| Formula | Space group | Functional | Remark | Magnetization M [μ_B/atom] |
|---|---|---|---|---|
| rhombohedral PdAu₂Bi₃ | R3̄m | r2SCAN | - | 0.0 |
| tetragonal Cs₅InS₄ | I4̄ | r²SCAN+rVV10 | - | 0.0 |
| monoclinic Sr₂CrTcO₆ | C2/m | r²SCAN+U | - | 0.1 |
| hexagonal Th₃Ru₂PtAl₃ | P6̄2m | r2SCAN | - | 0.0 |
| cubic BeMn₃O₄ | P4̄3m | r²SCAN+U | - | 0.0 |
| triclinic LiMo₂O₄ | P1̄ | r²SCAN+rVV10 | - | 0.0 |
| orthorhombic Mn₂SbTe | Pnma | r2SCAN | - | 0.0 |
| tetragonal Cs₂GaH₄I | I4̄2m | r2SCAN | - | 0.0 |
| cubic RbCaAlF₆ | F4̄3m | r2SCAN | - | 0.0 |
| orthorhombic C₂O₂N₂S₂ | P2₁2₁2 | r²SCAN+D4 | - | 0.0 |
| monoclinic TmMg₂Ir₄B | P2/m | r2SCAN | 4f moments left out | 0.0 |
| rhombohedral Ca₂FeTaO₆ | R3 | r²SCAN+U | - | 0.0 |
| tetragonal Zn₂GaPN₄ | I4̄2m | r²SCANh | - | 0.0 |
| monoclinic Be₄ReN₅ | P2₁ | r2SCAN | - | 0.0 |
| orthorhombic LaLuSc₂O₆ | Pmc2₁ | r2SCAN | - | 0.0 |
| orthorhombic FeSeBr | Pca2₁ | r²SCAN+rVV10 | - | 0.0 |